RPBE+D4 predicts that diffusion of the interstitial O in bulk Pnma NiSi (remark: the same calculation in r2SCAN missed its lab check; some host atoms leave their sites in the lowest form) has a migration energy barrier of 0.38 eV.
RPBE predicts that diffusion of the pair of substitutional W and a vacancy on Al sites along the Σ5 (310)[001] symmetric tilt grain boundary in CsCl-type IrAl (remark: not checked against measurements) has a diffusion barrier along [1-30] of 4.81 eV.
PBEsol on r2SCAN geometries gives Si_i migration in TiTaN2 [I41/amd] (ordered phase of the alloy) (remark: not checked against measurements; sensitive to the numerical settings) a diffusion barrier along [100] of 1.14 eV, a barrier to long-range 3D migration of 1.62 eV, a highest saddle-point energy along the Si diffusion path relative to bulk Si of 9.63 eV and a migration barrier for purely interstitial diffusion, without occupying a host lattice site of 1.14 eV.
r²SCAN predicts that Ti_i migration in zinc blende indium monophosphide (path: the lowest for long-range travel, charge +4) has an Em of 2.21 eV.